Computed values

HSE06 run on Hf4CO [P2/m] finished: elastic Debye temperature = 371.3 K
PET-OMat-S (machine-learned potential) run on ZrCuSn [P-6m2] finished: elastic Debye temperature = 335.9 K
PBEsol run on Ca2GaAl [Cmcm] finished: elastic Debye temperature = 359.8 K
PBEsol run on ScAuO2 [R-3m] finished: elastic Debye temperature = 321.5 K
optPBE-vdW run on Rb2Mg2AsSb [P4mm] finished: elastic Debye temperature = 211.2 K
HSE06 run on Sc2AgGa3 [Pmm2] finished: elastic Debye temperature = 390.2 K
PBEsol run on Ba4Zn2Bi3P [Cm] finished: elastic Debye temperature = 160.6 K
PBEsol run on TiIrCo2 [P4/mmm] finished: elastic Debye temperature = 492.4 K